| Formula | Symmetry | Theory | Remark | E_f [eV per atom] | measured |
|---|---|---|---|---|---|
| ordered AgPtAl0.5Ga0.5 | Pm | DFT (r2SCAN) | - | -0.42 | - |
| Ta5Ti2C7 | R-3m | PET-OMat-S (machine-learned potential) | - | -0.73 | - |
| Sr5AgO6 | C2/m | DFT (r2SCAN) | - | -2.45 | - |
| Y3Rh2Au3 | P-62m | DFT-PBEsol | - | -0.82 | - |
| Ag2BrCl3 | Pm | r²SCAN+D3(BJ) | - | -0.52 | - |
| AuCu3 | Pmmm | PET-OMat-S (machine-learned potential) | - | -0.03 | AuCu3 (L12, Pm-3m): formation enthalpy -26.8 kJ/mol |
| CaMn2NP | Cmcm | DFT (r2SCAN) | - | -0.82 | - |
| tetragonal calcium chloride | - | mBEEF | doubtful: it includes the strain energy of another functional's geometry | -2.74 | CaCl2 (Pnnm): formation enthalpy -795 kJ/mol (298.15 K) |
| Mn5Co6Ge | Immm | PET-OMat-S (machine-learned potential) | - | -0.13 | - |
| K2Rb2CdP2 | R3m | DFT-PBEsol | - | -0.31 | - |
| Hf2Ni2AlSb | I-42d | PET-OMat-S (machine-learned potential) | - | -0.64 | - |
| Ag2Cu3 | R-3m | DFT-PBEsol | - | 0.11 | - |
| Pb3MgZnSn3S8 | Cm | PET-MAD-S 1.6 (machine-learned potential) | - | -0.70 | - |
| Cu6AsPS4Se4 | Amm2 | MACE-MPA-0 (machine-learned potential) | - | -0.19 | - |
| ordered Mg0.4Zn0.6S0.8Te0.2 | R3m | r²SCAN+rVV10 | doubtful: it includes the strain energy of another functional's geometry | -1.07 | - |
| Sc5Bi3S | P6_3/mcm | MACE-MPA-0 (machine-learned potential) | - | -0.94 | - |